Au₄MgY₃ (R3̄m, No. 166) by DFT-r2SCAN → average partial charge on yttrium by Bader partitioning 1.76 e, average partial charge on magnesium by Bader partitioning 1.51 e, average partial charge on gold by Bader partitioning -1.70 e
CoSi₂Zr (Immm, No. 71) by DFT-r2SCAN → average partial charge on zirconium by Bader partitioning 1.62 e, average partial charge on cobalt by Bader partitioning -1.23 e, average partial charge on silicon by Bader partitioning -0.20 e
LiMnTiF6 (P321) by r2SCAN+U → average partial charge on lithium by Bader partitioning 0.92 e, average partial charge on manganese by Bader partitioning 1.68 e, average partial charge on titanium by Bader partitioning 2.22 e, average partial charge on fluorine by Bader partitioning -0.80 e
Rh₄SnY (F4̄3m, No. 216) by DFT-r2SCAN → average partial charge on yttrium by Bader partitioning 1.70 e, average partial charge on rhodium by Bader partitioning -0.53 e, average partial charge on tin by Bader partitioning 0.40 e
AuPtSr₃ (P2₁/c, No. 14) by DFT-r2SCAN → average partial charge on strontium by Bader partitioning 1.22 e, average partial charge on platinum by Bader partitioning -1.91 e, average partial charge on gold by Bader partitioning -1.74 e
FeO₇P₂Zn (P1̄, No. 2) by r2SCAN+U → average partial charge on zinc by Bader partitioning 1.45 e, average partial charge on iron by Bader partitioning 1.54 e, average partial charge on phosphorus by Bader partitioning 3.88 e, average partial charge on oxygen by Bader partitioning -1.54 e
Co₃NaNiO₈ (C2/m, No. 12) by r2SCAN+U → average partial charge on sodium by Bader partitioning 0.91 e, average partial charge on nickel by Bader partitioning 1.53 e, average partial charge on cobalt by Bader partitioning 1.63 e, average partial charge on oxygen by Bader partitioning -0.91 e
As₂PdY (I4/mmm, No. 139) by DFT-r2SCAN → average partial charge on yttrium by Bader partitioning 1.77 e, average partial charge on palladium by Bader partitioning -0.32 e, average partial charge on arsenic by Bader partitioning -0.72 e
Al₂Au₄InLa (R3̄m, No. 166) by DFT-r2SCAN → average partial charge on lanthanum by Bader partitioning 1.71 e, average partial charge on gold by Bader partitioning -1.46 e, average partial charge on indium by Bader partitioning 0.68 e, average partial charge on aluminum by Bader partitioning 1.73 e
CaMn2O6 (C2/m) by r2SCAN+U → average partial charge on calcium by Bader partitioning 1.67 e, average partial charge on manganese by Bader partitioning 2.03 e, average partial charge on oxygen by Bader partitioning -0.95 e
InRbSe₄Y₂ (P6̄m2, No. 187) by r2SCAN+rVV10 → average partial charge on rubidium by Bader partitioning 0.79 e, average partial charge on yttrium by Bader partitioning 1.96 e, average partial charge on indium by Bader partitioning 0.65 e, average partial charge on selenium by Bader partitioning -1.34 e
Br₈GePb₃ (R3̄m, No. 166) by r2SCAN+rVV10 → average partial charge on lead by Bader partitioning 1.17 e, average partial charge on germanium by Bader partitioning 1.02 e, average partial charge on bromine by Bader partitioning -0.57 e